MgZr2Pt9 (P4/mmm) (fixed MgTi2Pt9 cell) was studied in SOGGA, where its DOS within ~0.4 eV of EF equals 0.472 states/eV per atom.
Within DFT-PBEsol, Pd2AuTl (P42/mmc) (at 4 GPa) is found to have a DOS within ~0.4 eV of EF of 0.355 states/eV per atom.
MgZrCoRh (P-42m) (fixed MgZrRuRh cell) was studied in HSEsol+SOC, where its DOS within ~0.4 eV of EF equals 0.272 states/eV per atom.
Hf4MoSi3C8 (P3m1) was studied in mBEEF, where its DOS within ~0.4 eV of EF equals 0.224 states/eV per atom.
Within DFT-PBEsol, chromium titanium aluminium carbide (TiCr2AlC2) (P63/mmc) (+2% [0001] uniaxial strain) is found to have a DOS within ~0.4 eV of EF of 0.685 states/eV per atom, a spin polarization around the Fermi energy of 10.98 %, a maximum site-projected spin moment of 0.531 μ_B, an energy relative to the unstrained structure of 4.044 meV atom⁻¹ and an axial stress under uniaxial loading (tensile positive) of 6.020 GPa.
Ag12Sn2BiSb (I4/mmm) was studied in optB88-vdW, where its DOS within ~0.4 eV of EF equals 0.283 states/eV per atom.
Within WC, Mo2Co5NiAl4 (I4/mmm) is found to have a DOS within ~0.4 eV of EF of 0.660 states/eV per atom.
Within HSEsol, Ti4CoIr8Al3 (P4/mmm) (at 8 GPa) is found to have a DOS within ~0.4 eV of EF of 0.372 states/eV per atom, a spin polarization around the Fermi energy of -12.05 % and a maximum site-projected spin moment of 2.219 μ_B.